Simulation summary

## bare Cu(111), reaction HfCp(OMe)3 → Hf(C5H5)(OMe)2* + OMe* (HfCp(OMe)3 = (cyclopentadienyl)trimethoxohafnium) at a full inhibitor layer of acetic acid (bound by AcOH → C2H3O2* + ½ H2; 6.7 per nm²), less one molecule per cell,, 1.48 nm² cell
r2SCAN+rVV10 results
remark: the inhibitors move aside, over an unknown barrier
q_Bader of the reacting Cu atom at the transition state: 0.23 e
q_Bader of the reacting Hf atom at the transition state: 2.60 e
q_Bader of the reacting O atom at the transition state: -1.15 e